First-principles data

When In/Mg(0001) (single adatom) is calculated with GGA-PBEsol (remark: the same calculation in r2SCAN+rVV10 missed its lab check on barriers), the surface migration energy by the hopping mechanism, easiest direction is 0.006 eV.